orthorhombic LiGaAl in No. 63 by r²SCAN => ΔEf -0.19 eV per atom
monoclinic HfSeS in No. 11 by r²SCAN => ΔEf -1.68 eV per atom
BaCN2 in P63/mmc by GGA-PBEsol => ΔEf -0.79 eV per atom; vs measured: BaCN2 (phase not stated): formation enthalpy -0.689 eV/atom (298 K)
trigonal ScNb₃S₅ in No. 156 by r²SCAN => optical transmission window width above the lowest-energy plasmon 0.00 eV, bandwidth of hyperbolic dispersion 0.00 eV, chroma √(a*² + b*²) 4, CIELAB L* 75, color coordinate a* -1, b* component in CIE L*a*b* color space 4